Ba2Al7Sn (P-4m2) was studied in DFT-LDA, where its density of states N(E) averaged over approximately E_F ± 0.2 eV equals 0.280 states/eV per atom.
Ba2BrGaO3 (P4/nmm, #129) was studied in HSE06 hybrid DFT, where its m_e* equals 0.37 m_0.